Within BEEF-vdW on rescaled rev-vdW-DF2 geometries, substitutional Ge on one Sc site 4.8 Å below the Sc-terminated ScSi(010) surface (axes c < a < b) (remark: the same calculation in rev-vdW-DF2 missed its lab check on pure metals; run without spin, though it may be magnetic) is found to have a Ge-for-Sc substitution energy vs. solid germanium and scandium of 3.17 eV.
Within PBEsol on r²SCAN geometries, Ru_W substitutional defect in amorphous Ta<sub>40</sub>W<sub>35</sub>Si<sub>25</sub> (averaged over the different sites) (remark: not checked against measurements; a learned potential made the glass; only 2 sites gave a value) is found to have a formation energy of the substitutional atom, bulk Ru and W references of -0.77 eV.
substitutional F on one Si site 4.6 Å below the Si-terminated NiSi<sub>2</sub>(111) surface (off-site relaxation of F) was studied in BEEF-vdW on rescaled rev-vdW-DF2 geometries (remark: the same calculation in rev-vdW-DF2 missed its lab check on pure metals), where its substitutional formation energy E<sub>f</sub> (μ_F from gaseous HF minus 1/2 H<sub>2</sub>, μ_Si from bulk solid Si) equals 1.69 eV.
Within BEEF-vdW on rescaled rev-vdW-DF2 geometries, Al_Co in CoSi<sub>2</sub>(110) (top surface layer, Co/Si-terminated) (remark: the same calculation in rev-vdW-DF2 missed its lab check on pure metals) is found to have a substitution energy ΔE<sub>sub</sub> (Al source: solid Al, Co sink: bulk ferromagnetic Co) of 0.69 eV and a segregation energy E<sub>seg</sub> with respect to the same type of site at a depth of 3.8 Å (negative if this site is favoured) of -1.55 eV.